| Formula | Case | Method | Remark | Bond dissociation energy at 0 K [eV] |
|---|---|---|---|---|
| gas-phase bond fission of MoCl$_3$Br yielding MoCl$_2$Br + Cl | - | B2GP-PLYP-D3(BJ)//ωB97X-D3(BJ) | not checked against measurements | 3.52 |
| gas-phase dissociation BMe2(OMe) → BMe(OMe) + CH3 | - | r2SCAN-D4//ωB97X-D3(BJ) | not checked against measurements | 4.03 |
| F atom loss from gas-phase CF$_3$CH=CF$_2$ to form CF$_3$CHCF | parent molecule: 1,1,3,3,3-pentafluoropropene | CCSD(T)//ωB97X-D3(BJ) | not checked against measurements | 5.45 |
| the gas-phase dissociation AlH3(thf) → AlH2(thf) + H | thf: tetrahydrofuran | PBE0-D3(BJ)//ωB97X-D3(BJ) | not checked against measurements | 3.49 |